1. Th$_2$Al$_2$B$_9$ (space group I4/mmm): DFT-r2SCAN spectral bandwidth of optical hyperbolicity 0.00 eV, chroma C* 7, L* 72, redness (a*) 3, b* 6, smallest principal plasma frequency ħω_p 3.29 eV
2. RbBH$_4$ (rubidium borohydride) (space group P4$_2$/nmc), gap: G0W0: the Bethe-Salpeter equation (on r2SCAN's bands, from G0W0's gap) calculated lowest dipole-allowed excitonic transition energy (using the G_0W_0 gap) 8.16 eV
3. Tl$_2$PbW$_2$O$_8$ (space group R-3m): r2SCAN+rVV10 frequency of the lowest Γ-point optical mode -56 1/cm, highest Γ-point phonon frequency including LO–TO splitting 962 1/cm
4. Be$_2$SnS$_4$ (space group I-4): DFT-r2SCAN hole effective mass in the heaviest direction 1.02 m_e, vertical energy spacing from the valence band edge to the next band below 0.00 eV, min[E$_{CB2}$(k) − E$_{CB1}$(k)] for k near the CBM 0.87 eV, smallest energy separation to the next band among states near the valence band maximum 0.00 eV, splitting between the spin-up and spin-down conduction band minima 0.00 eV, energy separation between the VBM and the opposite-spin valence band edge 0.00 eV
5. Si$_3$OCl$_4$ (space group P2$_1$/m): r2SCAN+D4 average volume per atom 26.2 Å³/atom
6. BaThAsTe (space group R3m): r2SCAN+rVV10, for the best-conducting or the mean polarisation first plasmon energy E$_p$ (best-conducting or mean polarisation) 11.25 eV
7. AgCdPS$_4$ (space group I-4): r2SCAN+rVV10 magnetic moment 0.00 μ_B/atom
8. ZrTi$_3$Sn$_2$C$_2$ (space group P3m1): DFT-r2SCAN spectral bandwidth of optical hyperbolicity 0.00 eV, chroma C* 1, L* 75, redness (a*) -1, b* 0.00, smallest principal plasma frequency ħω_p 2.60 eV
9. VGaAl2 (space group I4/mmm): DFT-PBEsol electrical resistivity of a square nanowire 8 nm wide at 300 K 88.4 μΩ cm
10. Be$_4$WN$_4$ (space group P6$_3$/mmc): DFT-r2SCAN theoretical density 6.41 g/cc, formation energy with respect to competing phases 189 meV/atom, cohesive energy E$_c$ 5.60 eV per atom, density of states at the Fermi level 0.05 per eV per atom
11. ordered Hf$_{0.5}$Zr$_{0.5}$B (space group Amm2): anisotropic Eliashberg theory in PBEsol superconducting critical temperature T$_c$ (anisotropic Migdal–Eliashberg) 1.3 K
12. TiReC$_2$ (space group P6$_3$/mmc): DFT-r2SCAN formation energy -0.32 eV per atom
13. NaBaOsH$_7$ (space group C222$_1$): DFT-PBEsol magnetic moment 0.00 μ_B/atom
14. AgBi$_2$S$_3$Br (space group P2$_1$/m): HSE06 with spin-orbit coupling calculated energy band gap 1.07 eV
15. LiCdBi (space group F-43m): DFT-r2SCAN average volume per atom 26.9 Å³/atom
16. PbSnF$_6$ (space group P1), spin-paired calculation: DFT-r2SCAN theoretical density 6.41 g/cc, cohesive energy E$_c$ 4.11 eV per atom